* MoTl<sub>2</sub>Br<sub>5</sub>I (I4mm): PBEsol DOS within ~0.2 eV of E<sub>F</sub> 0.537 states/eV per atom, spin polarisation in the vicinity of the Fermi level 100 %, largest local spin magnetic moment μ<sub>spin</sub> 1.581 Bohr magnetons